GGA-PBE predicts that Y4GaAlAs6 [P3m1] has a conduction-band effective mass of 0.11 m_0. GGA-PBE gives AlIn2GaO6 [R3] a conduction-band effective mass of 0.22 m_0. GGA-PBE gives LiNbO2S [Cc] a conduction-band effective mass of 0.59 m_0. DFT-LDA gives Ag3InS2 (silver indium sulfide) [Ibam] (remark: doubtful) a conduction-band effective mass of 0.29 m_0. AM05 predicts that HfZrTi2O8 [Cmm2] (+1% uniaxial strain along [100], other dimensions held) (remark: doubtful: the result may have an error that comes from the set-up or the analysis) has a conduction-band effective mass of 1.80 m_0. GGA-PBEsol gives Ge2HfN8Si3 [Pm] ((100)-plane biaxial strain: +0.8%) a conduction-band effective mass of 0.41 m_0. WC predicts that vacancy-ordered double perovskite Br6Cs2Pd has a conduction-band effective mass of 0.53 m_0. AM05 predicts that AlVC2 [R3m] has a conduction-band effective mass of 0.68 m_0. r2SCAN+rVV10 gives Th2N2BrCl [P21/m] (-1.5% biaxial strain in the (001) plane) a conduction-band effective mass of 0.63 m_0. PBE+D3 gives CO6Si2 [C2] a conduction-band effective mass of 0.53 m_0. r²SCAN gives BiO4Sb [Cmmm] (remark: doubtful) a conduction-band effective mass of 0.66 m_0. GGA-PBEsol gives ordered Cd0.6Zn0.4S0.6Se0.4 [Cm] (shear strain of +2.25% between the [001] and [010] directions) a conduction-band effective mass of 0.10 m_0.